DFT results

formula; space group; method; formation energy from the elements [eV atom⁻¹]
Co₂Ge₃Sn; #39; PBEsol; -0.17